Compound; Case; Method; Remark; Result
reaction Cu(cod)* → Cu* + cod* on Al/Cu-terminated θ-CuAl2(101); cod: 1,5-cyclooctadiene; rev-vdW-DF2; "the saddle has no imaginary mode on a rigid slab; an earlier saddle may be higher"; "breaking Cu-C bond distance at the TS 3.16 Å; total net Bader charge of the adsorbed species in the TS geometry -0.90 e; zero-point energy correction to the forward activation energy 0.00 eV"
the reaction Cu(Cp)* + H* → Cu* + CpH* on Al/Cu-terminated η2-CuAl(001) (axes b < c < a); -; rev-vdW-DF2; "the saddle is only one stage's, and another may be higher; DFT didn't follow the whole path"; "breaking Cu-C bond distance at the TS 2.05 Å; C-H separation at the saddle point for the nascent bond 1.61 Å; modulus of the imaginary harmonic frequency of the transition structure on a rigid slab 997 1/cm; total net Bader charge of the adsorbed species in the TS geometry -1.48 e; zero-point energy correction to the forward activation energy -0.04 eV"